Computed values

crystal; symmetry; system; theory; substitutional energy [eV]
Mg4Zn3; R-3; Ag substituting for Mg (next to 8 Mg and 6 Zn), 1 in 16; PET-OMat-S (machine-learned potential); -0.59
andalusite (Al₂SiO₅); -; Ni incorporated on the Al sublattice (Ni_Al) (6-fold site), on 1 of 8 sublattice sites; DFT-HSE06; 5.29